Calculated properties

Q: What does r2SCAN meta-GGA give for K2AuH5 in I4mm, tetragonal?
A: The density is 3.379 g/cc, the mean NN distance is 1.972 Å, the length of lattice vector a is 5.676 Å, the unit-cell parameter c is 8.548 Å and the mean bond length between the K site and its 10 nearest neighbours is 2.933 Å.

Task: estimate the r2SCAN meta-GGA result for Ti6PdCu in Pm-3, cubic.
Answer: density 6.019 g/cc, mean NN distance 2.565 Å, length of lattice vector a 5.015 Å and mean bond length between the Cu site and its 12 nearest neighbours 2.799 Å